Calculated properties

ωB97M-V//r2SCAN+rVV10 run on otherwise H-covered 3C-SiC(001)-2×1, reaction SiCl2(g) + CH3* → CH2(SiHCl2)* (insertion in a surface bond) at a surface Si atom, H bonded to a neighbouring Si, A = 1.52 nm² per cell (remark: not checked against measurements) finished: adsorption energy before reaction (negative if bound) = -0.43 eV, energy of reaction, from isolated reactants to product = -1.79 eV
r2SCAN+rVV10 run on initially bare α-quartz SiO2(0001), closed by siloxane bridges, after replacing 0.7 O per nm² by S, 1.44 nm² cell finished: avg. Bader partial charge, added S on 2 Si = -1.44 e, mean bonded S-Si interatomic distance, added S attached to 2 Si = 2.076 Å
r²SCAN run on RuSi (Pm-3m), under a constant hydrostatic tension of 2 GPa, in tension along [111], other stresses relaxed, stress and strain counted from the hydrostatic state finished: stiffness of the softest long-wavelength acoustic mode at a tensile strain of 5% = 75.2 GPa
a collision-limit estimate on ωB97M-V//PBE0-D3(BJ) run on the gas-phase reaction LaCp2Ph → LaCp2 + Ph (remark: not checked against measurements) finished: maximum possible log10 k∞ at 200 °C, k∞ in s⁻¹ = -17.7, maximum possible log10 k∞ at 300 °C, k∞ in s⁻¹ = -11.1, maximum possible log10 k∞ at 400 °C, k∞ in s⁻¹ = -6.6
r²SCAN run on amorphous indium zinc oxide with an atomic In:Zn ratio of 1:1, Zn atom (bonded to 4 O; 2.79 Å from the defect) at interstitial H (charge -1; as a hydroxyl; nearest metals Zn at 2.4 Å, Zn at 2.5 Å, Zn at 2.8 Å, Zn at 2.8 Å and Zn at 2.8 Å) (remark: not checked against measurements; a learned potential made the glass; it may ionize in a larger cell; metals trap two of the electrons, and in HSE06 such forms are almost never as stable as charge +1; without the cell's charged background, about 0.2 eV higher per unit of positive charge; with the core hole its sign may differ) finished: initial-state chemical shift of the Zn 1s binding energy from its mean in the defect-free film = -0.09 eV, Zn 1s binding energy shift without final-state effects, relative to the same atom in the absence of the defect = -0.03 eV
GGA-PBEsol run on perfect crystal of CsCl-type NiAl, tension normal to (112) at 0 K, lateral lattice fixed, no shear, smallest cell so no slip is possible, tensile stress positive finished: tensile stress at 0% strain = 0.1 GPa, tensile stress at 3% strain = 8.5 GPa, tensile stress at 6% strain = 14.8 GPa, tensile stress at 9% strain = 19.4 GPa, tensile stress at 12% strain = 22.7 GPa, tensile stress at 15% strain = 25.1 GPa
harmonic transition-state theory on optB88-vdW//rev-vdW-DF2 run on reaction SiF* → F* + Si* on Si-terminated tetragonal WSi2(112) precovered with 4.8 Cl per nm², simulation cell of 1.24 nm² in the surface plane (remark: the same calculation in rev-vdW-DF2 missed its lab check on clean surfaces' barriers; the surface itself rearranges; the layer rearranges into a higher form than its reference, and a lower one may exist) finished: log10 kb (s⁻¹ per site, unit coverages) at 300 °C = 0.9
PBEsol on HSE06 geometries run on wurtzite zinc monoxide, Ag atom occupying a Zn lattice site complexed with an Al atom occupying a Zn lattice site (Ag_Zn–Al_Zn), charge +1, spin 1/2, about C1 symmetry, nucleus: Al with 4 O at 1.75 to 1.79 Å, part of the defect, 3.46 Å from the atom with the most spin finished: ²⁷Al CQ = -3.13 MHz, spin density integrated over the atom's Voronoi cell = 0.000 electrons
HSE06-D3(BJ)//r2SCAN+rVV10 run on Si0.5Ge0.5(100), with OH on each dimer's Si and H on its Ge, on alternate sides of the row, etch step (*Ge)(*GeH)(*Si)Si(OH) + HF(g) → (*Ge)(*Si)SiF(OH) + *GeH2 (HF breaking the Si-Ge dimer bond), at the Si that starts bonded to O at 1.66, Si at 2.36, Ge at 2.40 and Ge at 2.46 Å, whose 2.46 Å bond breaks, 1.22 nm² cell (remark: not checked against measurements; one random arrangement of the alloy) finished: reactant adsorption energy (negative if bound) = -0.67 eV
r²SCAN run on zirconium disilicide (ZrSi2) (Cmcm), vacancy-assisted Ru migration, substitutional on the Zr site, bound to V_Zr, lattice parameters c < a < b finished: Bader charge on Ru at the saddle point = -1.09 e, Ru magnetic moment at the saddle point = 0 μB, saddle-point relaxation volume = 0.4 Å^3, shortest Ru–Si separation in the transition-state geometry = 2.26 Å
r²SCAN run on N on Si's site with added H near the interface of pseudomorphic Si0.75Ge0.25 on Si(001), in the Si0.75Ge0.25, 0.3 Å away from interface 1 (remark: one site in one model; one charge is only metastable; the passivant doesn't stay bonded at the defect; the same calculation in HSE06 missed its lab check) finished: defect transition level (+1/0) above EV of Si0.75Ge0.25 = -0.49 eV, defect transition level (0/-1) above EV of Si0.75Ge0.25 = 0.91 eV
optB88-vdW//rev-vdW-DF2 run on the reaction CH3CH2I* → CH3CHI* + H* on Ru(0001) precovered with 9.8 O per nm², 1.02 nm² cell (remark: the same calculation in rev-vdW-DF2 missed its lab check on clean surfaces' barriers; the layer rearranges into a higher form than its reference, and a lower one may exist; the clean surface's value is doubtful) finished: ETS(covered) − ETS(clean), both relative to the gas phase = 1.33 eV
RPBE run on diffusion of the O interstitial or interstitialcy along the Σ13 (31-40) twin boundary in WC-type TaN (remark: not checked against measurements) finished: ΔE_seg (reference: same defect in bulk TaN, negative = segregation favored) = -3.36 eV
HSE06-D3(BJ)//r2SCAN+rVV10 with a ωB97M-V cluster correction run on H-terminated Ge(111) (one H per surface Ge atom), etch step (*Ge)SiH2F → *GeF + SiH2(g) (SiH2 leaving), periodic slab with a lateral area of 1.25 nm² (remark: r2SCAN+rVV10 missed its lab check on desorption; other bonds change too) finished: reaction energy ΔE with the products at infinite separation = 3.63 eV
optB88-vdW//rev-vdW-DF2 run on surface reaction Mo(C6H6)2* → Mo(cyclo[CCHCHCHCHCH])(C6H6)* + H* on Mo(321) precovered to 1.2 × 10¹⁴ C6H6 per cm², simulation cell of 1.67 nm² in the surface plane (remark: the same calculation in rev-vdW-DF2 missed its lab check on clean surfaces' barriers; an adsorbate's ring lies on the surface, and has nearly left its metal; DFT didn't follow the whole path) finished: ETS − EIS, with the adsorbed reactant as initial state = 0.53 eV
HSE06 (partly with r2SCAN force constants) + T-matrix and Boltzmann transport run on wurtzite AlN (P63mc), interstitial Ni, charge +1, 1 unpaired electron, no free-carrier scattering, averaged over directions (remark: the same calculation in r2SCAN missed its lab check on dopants that give free carriers; the defect's scattering is probably a little low; leaves out scattering by the defect's spin or reorientation) finished: defect concentration for a 10% reduction in lattice thermal conductivity at 300 K = 2.3e+18 cm^-3, defect concentration for a 50% reduction in lattice thermal conductivity at 300 K = 4e+19 cm^-3
PBEsol on r2SCAN+rVV10 geometries run on unsupported monoclinic θ-Al2O3(001) film (C2/m, 6 cation layers), 2×1, 1 × (3 O → 2 N) exchanges per face per 34 Å² cell, cell for indices 11.8 × 2.9 × 5.6 Å (remark: not checked against measurements) finished: substitution energy relative to the bare film per 3 O replaced with 2 N, with NH3 as reactant and H2O as product (negative if favourable) = 4.878 eV
LAK on r2SCAN geometries run on amorphous In-Ga-Zn oxide (In:Ga:Zn = 1:2:1), Ga atom (bonded to 4 O; 3.13 Å from the defect) at an O vacancy (charge 0; the missing O was bonded to 1 In and 2 Ga; nearest metals Ga at 1.5 Å, Ga at 1.6 Å, In at 2.3 Å, Zn at 2.9 Å and Zn at 2.9 Å) (remark: such values missed their lab check; a learned potential made the glass) finished: ⁷¹Ga quadrupole coupling C_Q (eQV_zz/h) = -8.0 MHz
r²SCAN run on a-In2O3, O atom (neighbours In at 2.15 Å (which has 5 O), In at 2.16 Å (5 O), In at 2.27 Å (4 O), In at 2.33 Å (6 O); 2.94 Å from the defect) at an O vacancy (charge 0; the missing O was bonded to 3 In; nearest metals In at 1.9 Å, In at 2.0 Å, In at 2.3 Å, In at 2.5 Å and In at 3.4 Å) (remark: not checked against measurements; a learned potential made the glass; it may ionize in a larger cell; includes a lasting rearrangement of the glass; with the core hole its sign may differ) finished: initial-state chemical shift of the O 1s binding energy from its mean in the defect-free film = 0.40 eV, O 1s binding energy shift without final-state effects, relative to the same atom in the absence of the defect = 0.85 eV
r²SCAN run on amorphous indium gallium oxide with an atomic In:Ga ratio of 1:1, O atom (bonded to 3 Ga; 3.28 Å from the defect) at interstitial H (charge -1; as a hydroxyl; nearest metals Ga at 2.4 Å, In at 2.5 Å, In at 2.6 Å, Ga at 3.1 Å and In at 3.2 Å) (remark: not checked against measurements; a learned potential made the glass; metals trap two of the electrons, and in HSE06 such forms are almost never as stable as charge +1; includes a lasting rearrangement of the glass; without the cell's charged background, about 0.2 eV higher per unit of positive charge; with the core hole its sign may differ) finished: initial-state chemical shift of the O 1s binding energy from its mean in the defect-free film = 0.54 eV, O 1s binding energy shift without final-state effects, relative to the same atom in the absence of the defect = -0.37 eV
r2SCAN molecular dynamics run on gallium monophosphide (GaP) (F-43m), primary knock-on phosphorus atom, PKA coordinated by 4 Ga, 144-atom supercell, 0 K, recoil direction [0.32 -0.48 1], 26° from the direction to a bonded neighbor, impact parameter 1.0 Å with the Ga atom 2.1 Å ahead, single trajectory, PKA energy 39.1 eV (remark: may be off, as a trajectory didn't conserve energy well) finished: PKA displacement at t = 3.63 fs = 0.56 Å, PKA displacement at t = 5.15 fs = 0.78 Å, PKA displacement at t = 7.63 fs = 1.11 Å, PKA displacement at t = 11.66 fs = 1.51 Å, PKA displacement at t = 17.68 fs = 2.05 Å, PKA displacement at t = 25.81 fs = 2.82 Å
rev-vdW-DF2 run on dissociation of adsorbed SiH4 into adsorbed SiH3 and adsorbed H on Ni-terminated δ-Ni2Si(100), axes ordered b < a < c, at a PF3 precoverage of 2.9 nm⁻², simulation cell of 1.05 nm² in the surface plane finished: transition-state Si–H bond length for the bond being broken = 2.06 Å, magnitude of the imaginary frequency at the transition state in the rigid-slab approximation = 299 cm-1, transition-state net Bader charge of the adsorbate = 0.07 e, ZPE correction to Ea,fwd = -0.04 eV
HSE run on β-trisilicon tetranitride, C atom occupying a Si lattice site (C_Si), spin magnetic moments of 1 and 0 μB in charge states -1 and -2, respectively (remark: one charge is never the lowest (negative U)) finished: E(−/2−) - E_VBM = 4.19 eV, E_CBM - E(−/2−) = 1.58 eV
RPBE ΔSCF on r2SCAN+rVV10 geometries run on Cu(111) (clean surface), surface Cu atom (bonded to 6 Cu, and to 2 O of the adsorbate; 1.0 Å above the adsorbate-free surface's top heavy atom) beside the adsorbed product of the step O2 → O* + O* (O2 dissociates at its O-O bond), adsorbate coverage of 1.14 per nm² (remark: the product may have lower forms) finished: Cu 2p3/2 binding energy (referenced to the Fermi level, calibrated to one measured line) = 932.20 eV, Cu 2p3/2 core-level shift with respect to the substrate line = -0.61 eV